First-principles data

[r²SCAN+rVV10] Mn2GeI6 in P-31m, sheet, 2 layers (remark: not the ground state): ionization energy = 5.97 eV
[MS0] monoclinic Ga2TeSe in C2/m, 2D form, 3 layers: ionization energy = 5.18 eV
[HISS+SOC] Hf2PtS3Se3, neutral S-site vacancy (site 2 of 3) in a sheet, 27-atom cell (remark: doubtful): ionization energy = 6.34 eV
[r²SCAN+D3(BJ)-ATM] orthorhombic ScPoBr in Pmmn, 2D form, 1 layer: ionization energy = 4.91 eV
[r²SCAN+rVV10] trigonal SrPbZn2O2S2 in P3m1, 2D form, 1 layer (remark: doubtful): ionization energy = 7.18 eV
[HSE03] KMnCl3 in P4/mbm, (100) surface, 6.9 Å film (remark: not the ground state): ionization energy = 6.32 eV
[DFT (PBEsol)] LiCaAs in P4/nmm, (001) surface, 13.7 Å film: ionization energy = 2.60 eV
[HISS+SOC] (010)-oriented monoclinic Pb4Cd2S3Se3 surface in C2/m, 12.4 Å film: ionization energy = 5.26 eV
[r²SCAN+D3(BJ)] (100)-oriented orthorhombic SrMgZn2F8 surface in Cmmm, 10.1 Å film: ionization energy = 8.69 eV
[r²SCAN+D3(BJ)] Sr2CeO4 in Pbam, (100) surface, 9.1 Å film: ionization energy = 5.10 eV
[optB88-vdW] LaSbO4 in C2/c, (001) surface, 4.1 Å film: ionization energy = 5.49 eV
[HSE06@PBE] Pb4S2TeSe, 2D form (remark: doubtful): ionization energy = 4.58 eV